First-principles data

compound; symmetry; case; method; result
Ni4Fe3Mn; I4/mmm; [001] axis strained by +1.5%, remaining dimensions unchanged; MEAM (force field); "strain energy E_s 2.131 meV/atom; uniaxial normal stress (compression negative) 3.886 GPa"
Sb2GaP2As; Cm; -; PBE+D3(BJ); formation enthalpy 0.12 eV atom⁻¹